DFT-LDA run on Rh3Pb2S2 [R-3m], Sb substituting for Pb (6-fold site), 1 in 8 (remark: doubtful: the average over energy may be far from the value at the Fermi level itself, and can even change the other way) finished: density of states within about 0.4 eV of the Fermi level = 0.538 states/eV per atom
r2SCAN+SOC run on HfTi3Mo4C8 [P-1, triclinic], N_C (site 2 of 3), 1 in every 24 substituted finished: density of states within about 0.4 eV of the Fermi level = 0.294 states/eV per atom
HSE06 hybrid DFT run on B2 IrAl [Pm-3m], Cr substituting for Al, 1 in 16 finished: density of states within about 0.4 eV of the Fermi level = 0.155 states/eV per atom, spin polarisation near the Fermi level = 42.30 %, net spin moment of the cell = 4.51 μB, largest spin moment on one atom = 3.590 μB
optB88-vdW run on Cu5AgSn2Sb2 [Pm] finished: density of states within about 0.4 eV of the Fermi level = 0.364 states/eV per atom
MS-PBEl run on In2AlSb3 [P1, triclinic] finished: density of states within about 0.4 eV of the Fermi level = 0.384 states/eV per atom
optB86b-vdW run on SnZrNb2S8 [P2/m], neutral Nb interstitial, 24-atom cell finished: density of states within about 0.4 eV of the Fermi level = 0.492 states/eV per atom
DFT (PBEsol) run on Y2Cu2Se [P-6m2, hexagonal] finished: density of states within about 0.4 eV of the Fermi level = 0.623 states/eV per atom
TM run on GaAlNP [P-4m2, tetragonal], Pb_Al, 1 in every 8 substituted finished: density of states within about 0.4 eV of the Fermi level = 0.070 states/eV per atom